We ran DFT (r2SCAN) on RbScTe2 (P63/mmc) (remark: without LO-TO splitting) and found that its top optical phonon is 245 cm-1.